r²SCAN run on Al3Mn4Ti (R-3m) finished: modulus of rigidity = 63 GPa, Young's modulus E = 155 GPa
r2SCAN+rVV10 run on Pb4OS3 (Pm-3m) finished: modulus of rigidity = 32 GPa, Young's modulus E = 83 GPa